Within LAK on r2SCAN geometries, AlP (F-43m) with 6.25% of the Al atoms replaced by Ge (1.5×10²¹ cm⁻³) (periodic dopants in charge state q = 0, undoped lattice parameters from r2SCAN, w/o SOC) (remark: not checked against measurements; its carriers are neither clearly free nor bound) is found to have a mean energy of the majority-spin Ge s level in the conduction band (above the valence band edge) of 2.44 eV, a bottom of the majority-spin Ge s level in the conduction band (above the valence band edge) of 2.25 eV, a top of the majority-spin Ge s level in the conduction band (above the valence band edge) of 2.54 eV, a filling of the majority-spin Ge s level in the conduction band of 82 % and a share on Ge of the majority-spin Ge s level in the conduction band of 30 %.